rev-vdW-DF2 gives the elementary step N₂H₄* + O* ⟶ NH₂NH* + OH* on O-precovered Mo(110) at 6.2 O per nm² (A = 1.12 nm²) (remark: this method missed its lab check on clean surfaces' barriers) an activation energy E_a (reference: reactants adsorbed separately) of 0.80 eV, an E_a of the reverse step, with the products adsorbed apart as the reference of 1.33 eV and a change in transition-state energy from the clean surface, with both energies relative to the gas of 0.51 eV. RPBE//rev-vdW-DF2 predicts that cyclo[C(C)CHCHCHCH]* + O* → cyclo[C(C)CCHCHCH]* + OH* on Rh(211) has an activation energy E_a (reference: reactants adsorbed separately) of 1.65 eV. optB88-vdW//rev-vdW-DF2 gives hfac* + N₂H₄* → Hhfac* + NH₂NH* on Ir(111) (Hhfac: hexafluoroacetylacetone (enol), hfac: hexafluoroacetylacetonate) (remark: the same calculation in rev-vdW-DF2 missed its lab check; a lower minimum lies just before the saddle; the top lies below the separated reactants or products) an activation energy E_a (reference: reactants adsorbed separately) of -0.11 eV. RPBE//rev-vdW-DF2 gives the reaction TiCl4* + H* → TiCl3* + HCl* on Si/Ti-terminated C54-TiSi2(131) (axes a < b < c) (remark: only an estimate, as no saddle converged; a reactant or product has no intact minimum) an activation energy E_a (reference: reactants adsorbed separately) of 0.75 eV. RPBE//rev-vdW-DF2 predicts that the elementary step WO₂Cl₂* + Al* → WO₂Cl* + AlCl* on W(110) (remark: a pose with a barely broken bond is lower; the barrier may be too low, as DFT didn't follow the whole path) has an activation energy E_a (reference: reactants adsorbed separately) of 0.12 eV. r2SCAN+rVV10//rev-vdW-DF2 predicts that the reaction CCHCCHCH(C)O* + O* → CCHCCCH(C)O* + OH* on Ru(10-15) (remark: the same calculation in rev-vdW-DF2 missed its lab check) has an activation energy E_a (reference: reactants adsorbed separately) of 1.96 eV. rev-vdW-DF2 predicts that O* + HI* → OH* + I* on PtSi(011) (Si termination, cell axes b < a < c) (remark: this method missed its lab check; the surface itself rearranges; the top lies below the separated reactants or products) has an activation energy E_a (reference: reactants adsorbed separately) of -0.03 eV. RPBE//rev-vdW-DF2 predicts that the conversion of adsorbed NH₃ and adsorbed iodine into adsorbed NH₂ and adsorbed HI on Ni/Si-terminated NiSi(111) has an activation energy E_a (reference: reactants adsorbed separately) of 1.45 eV.